{"compound": "Cu2CdSnS2Se2", "space_group": "Fmm2", "system": "on the lattice of Cu2CdGeS2Se2", "method": "r2SCAN", "average nearest-neighbor distance [Å]": 2.335, "mean bond length between the Sn site and its 4 nearest neighbours [Å]": 2.468}
{"compound": "potassium diiodoaurate", "space_group": "P6_3/mmc, #194", "method": "r2SCAN", "calculated direct band gap [eV]": 3.425}